crystal	symmetry	system	method	remark	result
amorphous SiO2 on amorphous InGaZnO4	-	O vacancy with added Cl (charge +1; 1.5 Å into the amorphous InGaZnO4 from the interface; nearest its centre are Cl at 0.0 Å, In at 2.6 Å and In at 2.6 Å) in a stack	PBEsol on HSE06 geometries	atoms' shifts narrowly missed their lab check; one small model of the interface	mean initial-state O 1s core-level shift (CLS) in binding energy due to the defect for 2 atoms at 3.4 Å from its centre (higher in value of 2 inequivalent sets there) 0.45 eV; defect-induced Zn 2p core-level binding-energy shift without final-state effects, for an individual atom 3.4 Å from the defect centre 0.21 eV; defect-induced O 1s core-level binding-energy shift without final-state effects, for an individual atom 3.6 Å from the defect centre 0.50 eV
gas-phase formation of WClI$_{4}$ and HCl from WCl$_{2}$I$_{3}$ and HI by protonolysis	-	-	PW6B95-D3(BJ)//ωB97X-D3(BJ)	the same calculation in ωB97M-V missed its lab check on transition metals' reaction enthalpies; strong spin-orbit coupling is left out	ΔH of reaction at 298 K -1.7 kJ mol⁻¹
LiF	Fm-3m	(210) cleavage, interlayer spacing 0.89 Å at the cut, mixed Li/F termination on both faces	HSE06 on r²SCAN geometries	not checked against measurements	ideal work of separation to form two surfaces relaxed with (1×1) periodicity 1.14 J/m2
a-In-Zn-O (cation ratio In:Zn = 1:5)	-	O atom (bonded to 1 In and 3 Zn; 3.16 Å from the defect) at an O vacancy (charge 0; the missing O was bonded to 1 In and 3 Zn; nearest metals Zn at 1.7 Å, Zn at 1.9 Å, Zn at 2.0 Å, In at 2.6 Å and Zn at 3.1 Å)	r2SCAN	not checked against measurements; a learned potential made the glass; it may ionize in a larger cell; with the core hole its sign may differ	initial-state contribution to the O 1s binding energy shift from the average over O atoms in the defect-free film 0.43 eV; initial-state ΔBE(O 1s) vs. the same atom without the defect 0.20 eV
amorphous In-Zn oxide (In:Zn = 1:1)	-	O atom (bonded to 2 In and 2 Zn; 3.59 Å from the defect) at an O vacancy (charge +2; the missing O was bonded to 2 In and 2 Zn; nearest metals Zn at 2.1 Å, Zn at 2.2 Å, In at 2.3 Å, In at 2.8 Å and In at 3.3 Å)	r2SCAN	such values missed their lab check; a learned potential made the glass	C_Q(¹⁷O) 3.61 MHz; η (EFG) 0.47
amorphous In-Ga oxide (In:Ga = 1:5)	-	Ga atom (bonded to 4 O; 3.71 Å from the defect) at an O vacancy (charge +2; the missing O was bonded to 1 In and 2 Ga; nearest metals Ga at 1.9 Å, In at 2.2 Å, Ga at 2.3 Å, Ga at 3.2 Å and Ga at 3.3 Å)	HSE06 on r²SCAN geometries	such values missed their lab check; a learned potential made the glass	⁷¹Ga quadrupole coupling constant (C_Q) -23.1 MHz
CCHC* decomposition to CHC* + C* on Si-terminated HfSi (210) (axes ordered b < c < a)	-	-	harmonic transition-state theory on optB88-vdW//rev-vdW-DF2	the same calculation in rev-vdW-DF2 missed its lab check on barriers; the surface itself rearranges	common logarithm of the rate constant of the back reaction in s⁻¹ per site, at 300 °C and unit coverages 3.0
bare Cu2O(111)	-	Si atom (in Cl2HSi; bonded to H and 2 Cl, and to O of the surface) of reacted SiHCl3 (split into Cl2HSi (on Cu and O) and Cl (on Cu)), coverage 0.81 per nm²	HSE06 ΔSCF on r²SCAN+rVV10 geometries	its lab check passed, but had no case like this; another termination may be more stable; the surface is metastable, as it has a lower form; includes a rearrangement of the slab; other products may be lower; less sure, as electrons probably drifted into a level that the hole pulls down	E$_{B}$(Si 2p3/2) (adsorbate-free surface E$_{vac}$ = 0, calibrated to one experimental line) 108.28 eV
InP	-	V$_{\mathrm{P}}$–N$_{\mathrm{P}}$ center, charge -1, C1 symmetry, local vibrational mode: the highest of 3	r2SCAN	-	KE(defect N)/KE(mode) 0.95; fraction of the mode's kinetic energy on one In atom 2.23 Å from the defect N atom 0.02; angle of the mode eigenvector to a ⟨111⟩ axis at the defect's nitrogen atom 17 degrees
zircon-type ZrSiO$_{4}$	-	Ru$_{\mathrm{i}}$ defect, minimum-energy geometry along the jump path	PBEsol	a rival form or path lies close; the supercell may bias an open shell's anisotropy; not checked against measurements	minimum eigenvalue of the elastic dipole tensor P(q = +1), electron chemical potential at the VBM (positive for a defect that expands the host) 6.3 eV; intermediate principal value of the elastic dipole tensor (positive = expansive) for charge state +1, Fermi level at the VBM 12.1 eV; maximum eigenvalue of the elastic dipole tensor P$_{ij}$ for q = +1 and E$_{F}$ = E$_{VBM}$ (positive = expansive) 15.9 eV
reaction Co(tmeda)Cl2* + BH2* → Co(tmeda)Cl* + BH2Cl* on Co(0001)	-	tmeda: tetramethylethylenediamine	harmonic transition-state theory on RPBE//rev-vdW-DF2	a pose with a barely broken bond is lower; the barrier may be far too high, as the path may not begin at the reactant's lowest pose; the path's real top is probably higher; only an estimate, as no saddle converged; further bonds break past the saddle	common logarithm of the rate constant of the back reaction in s⁻¹ per site, at 300 °C and unit coverages -1.9
amorphous In-Ga-Zn oxide (In:Ga:Zn = 1:4:1)	-	O atom (bonded to 3 Ga; 2.85 Å from the defect) at an O vacancy (charge +2; the missing O was bonded to 3 Ga; nearest metals Ga at 2.4 Å, Ga at 2.8 Å, Ga at 2.9 Å, Ga at 3.2 Å and Ga at 3.3 Å)	r2SCAN	such values missed their lab check; a learned potential made the glass; includes a lasting rearrangement of the glass	C_Q(¹⁷O) 4.76 MHz; η (EFG) 0.38
rhombohedral AlLaO$_{3}$	R-3c	Co$_{\mathrm{i}}$ defect, Δμ$_{i}$ = 0 for all elements, relative to the elemental phases	r²SCAN with HSE06 band edges	a lower state may be missing; not checked against measurements	defect formation energy E^f for a mid-gap Fermi level 4.19 eV; lowest-formation-energy charge state at midgap 1 e
AlN	-	S$_{\mathrm{N}}$–O$_{\mathrm{N}}$ center, charge state 0, C1 symmetry	r2SCAN	-	average O–Al bond length over 2 bonds to the defect O 1.774 Å; net spin magnetic moment 0 μB
monoclinic ZrO$_{2}$	P2$_{1}$/c	N$_{\mathrm{O}}$–Al$_{\mathrm{Zr}}$ center, charge +3, spin 1/2, on the O site with 3 Zr at a mean 2.09 Å, about C1 symmetry, nucleus: O with 1 N at 1.30 Å and 2 Zr at 2.18 to 2.40 Å, 1.3 Å from the atom with the most spin	HSE06	-	integrated p spin density inside the atomic PAW sphere 0.185 electrons
Ta in place of one Ti atom 0.2 Å below the TiN(100) surface	-	-	r²SCAN+rVV10 on rescaled rev-vdW-DF2 geometries	the same calculation in rev-vdW-DF2 missed its lab check on pure metals	formation energy of substitutional Ta on the Ti site (referenced to the elemental solids) 1.49 eV